Calculations on the ligand transfer F* + SiCl4 → Cl* + SiFCl3, which hands Cl to a top Al atom (originally bonded to 5 F; already with 1 Cl in place of as many F) on α-AlF3(01-12) at its fivefold site (1.92 nm² cell) with r²SCAN+rVV10 yield a zero-point correction to the adsorption energy before reaction of 0.03 eV.

With rev-vdW-DF2, we obtain for the reaction SiCHCH2* → CH2CH* + Si* on Al/Cu-terminated θ-CuAl2(101) a C-Si distance in the transition state (breaking bond) of 2.59 Å, a magnitude of the transition state's imaginary frequency (rigid slab) of 154 cm-1, a net Bader charge on the adsorbate in the transition state of -2.42 e and a zero-point correction to the forward barrier of -0.05 eV.